Computed values

Task: estimate the GGA-PBEsol result for Rb2BaZn2S4 in P1, no. 1.
Answer: effective mass of electrons 0.30 m_0

Q: What does GGA-PBEsol give for cadmium(II) sulfide in R3m, no. 160 (at 4.5 gigapascals)?
A: The effective mass of electrons is 0.13 m_0.
In the lab, CdS (wurtzite, zincblende) at ambient pressure shows an electron mass of 0.21 m_e (300 K).

Task: estimate the mBJ result for YCuS2 in P3m1, no. 156.
Answer: effective mass of electrons 0.90 m_0

Q: What does r²SCAN give for ScIn2YN4 in Pmm2, no. 25?
A: The effective mass of electrons is 0.25 m_0.

Q: What does HSE06+D3 give for C4H3N3 in Pc, no. 7 (uniaxially strained by +1.5% along [001])?
A: The effective mass of electrons is 2.74 m_0.

Task: estimate the GGA-PBEsol result for Hf3S5Se in Cm, no. 8 (remark: doubtful).
Answer: effective mass of electrons 0.55 m_0

Task: estimate the SCAN+rVV10 result for Cs8SeSTe2 in P2/m, no. 10 (using the Rb8SeSTe2 cell parameters).
Answer: effective mass of electrons 0.33 m_0

Q: What does DFT-LDA give for AgAuGa2S4 in P2221, no. 17?
A: The effective mass of electrons is 0.09 m_0.

Q: What does DFT-LDA give for Sr3AsClBr2 in P4/mmm, no. 123?
A: The effective mass of electrons is 0.39 m_0.

Task: estimate the PBEsol+U result for MnZnF4 in Pnc2, no. 30 (remark: not the ground state).
Answer: effective mass of electrons 0.46 m_0

Task: estimate the HSEsol+SOC result for dibarium trisilicate in P21, no. 4 (-0.75% equibiaxial strain in (001)).
Answer: effective mass of electrons 0.45 m_0

Q: What does r2SCAN+rVV10 give for In2GeCl6 in P-3m1?
A: The effective mass of electrons is 0.63 m_0.

Task: estimate the r²SCAN result for Cs2LiTiCl6 in P-3m1, no. 164 (remark: doubtful).
Answer: effective mass of electrons 4.92 m_0

Q: What does r2SCAN+D3(BJ) give for HfZr2S3Se3 in Cm, no. 8 (-0.8% equibiaxial strain in (001)) (remark: doubtful)?
A: The effective mass of electrons is 0.57 m_0.

Task: estimate the rev-vdW-DF2 result for AlBN2 in Pmm2, no. 25 (at 4 gigapascals).
Answer: effective mass of electrons 0.64 m_0

Q: What does HSE give for CaNiO2 in P4/mmm, no. 123?
A: The effective mass of electrons is 0.98 m_0.

Task: estimate the r²SCAN result for MgCd7S4Se4 in P3m1, no. 156.
Answer: effective mass of electrons 0.14 m_0

Q: What does PBEsol+D3(BJ) give for beta-CuCNS in P63mc, no. 186 (+2.25% shear deformation between [0001] and [11-20])?
A: The effective mass of electrons is 0.83 m_0.

Q: What does MGGAC give for YSbO4 in I41/amd, no. 141?
A: The effective mass of electrons is 0.45 m_0.

Task: estimate the GGA-PBEsol result for Na2InGaS4 in Amm2, no. 38.
Answer: effective mass of electrons 0.23 m_0

Task: estimate the r²SCAN result for Al5PSb4 in R3m, no. 160 (+1.5% equibiaxial strain in (0001)).
Answer: effective mass of electrons 0.17 m_0

Task: estimate the r2SCAN+rVV10 result for Be2Mg3Se2Te3 in R3m, no. 160 (-2% equibiaxial strain in (0001)).
Answer: effective mass of electrons 0.24 m_0

Q: What does MS0 give for SrPtBr6 in R-3?
A: The effective mass of electrons is 1.87 m_0.

Q: What does BEEF-vdW give for Sc2GaF9 in P-3m1 (-3.6% uniaxial strain along [0001]) (remark: doubtful)?
A: The effective mass of electrons is 4.31 m_0.

Task: estimate the r²SCAN result for CuAg3C4N4S4 in P1, no. 1.
Answer: effective mass of electrons 0.69 m_0

Task: estimate the r²SCAN result for Ca3In3Si2TaO14 in P321, no. 150 (using the Ca3Ga3Si2TaO14 cell parameters).
Answer: effective mass of electrons 0.56 m_0

Task: estimate the r2SCAN+D3(BJ) result for C4H5N3O2 in P1, no. 1 (at 6 gigapascals) (remark: doubtful).
Answer: effective mass of electrons 2.14 m_0

Task: estimate the DFT-LDA result for HfSn2PtSe8 in P2/m, no. 10 (remark: doubtful: the gap is so narrow that the bands may be inverted).
Answer: effective mass of electrons 0.47 m_0

Q: What does GGA-PBEsol give for Mg2Zn5S5Se2 in R3m, no. 160?
A: The effective mass of electrons is 0.16 m_0.

Q: What does SCAN+rVV10 give for InAl6Sb7 in R3 (remark: doubtful)?
A: The effective mass of electrons is 0.30 m_0.

Task: estimate the r²SCAN result for Rb2CaMgSb2 in P-4m2 (-0.5% uniaxial strain along [001]).
Answer: effective mass of electrons 0.19 m_0

Task: estimate the rVV10 result for C14H8Se2 in P21/c, no. 14 (-1% equibiaxial strain in (100)).
Answer: effective mass of electrons 2.06 m_0